Within GGA-PBEsol, a lead substitutional on zirconium (site 1 of 4) in HfZr4MoN6 [No. 156] (1 out of 16) is found to have an average DOS within approximately ±0.4 eV of the Fermi level of 0.371 states/eV per atom.

Within HSE12s, a neutral vacancy on the tungsten sublattice (next to 2 S and 4 Se) in TaW3SSe7 [No. 8] (24-site supercell) (remark: doubtful: the average over energy may be far from the value at the Fermi level itself, and can even change the other way) is found to have an average DOS within approximately ±0.4 eV of the Fermi level of 0.246 states/eV per atom.

S substituting for Se (site 2 of 3) in Ta2PdSe6 [C2/m] (1 in 18) was studied in r2SCAN+D3(BJ), where its average DOS within approximately ±0.4 eV of the Fermi level equals 0.150 states/eV per atom.

An aluminum substitutional on silicon (4-fold site) in Ba2MgAu4Si3 [No. 115] (1 out of 12) was studied in r2SCAN+D3(BJ), where its average DOS within approximately ±0.4 eV of the Fermi level equals 0.399 states/eV per atom.

A neutral vacancy on the germanium sublattice (site 1 of 2) in La5Ge2Te [No. 69] (32-site supercell) was studied in r²SCAN, where its average DOS within approximately ±0.4 eV of the Fermi level equals 1.124 states/eV per atom.

TiVMo2N4 [No. 156] was studied in HSE12s, where its average DOS within approximately ±0.4 eV of the Fermi level equals 0.405 states/eV per atom.

MoW2Ge3Si3 [No. 38] was studied in GGA-PBEsol, where its average DOS within approximately ±0.4 eV of the Fermi level equals 0.193 states/eV per atom and its mixing enthalpy with respect to Fmm2 WGeSi and Fmm2 MoGeSi equals -1.525 meV/atom.

La3CePt16In4 [P-43m] was studied in r2SCAN+rVV10, where its average DOS within approximately ±0.4 eV of the Fermi level equals 0.697 states/eV per atom and its mixing enthalpy with respect to F-43m CePt4In and F-43m LaPt4In equals 1.875 meV/atom.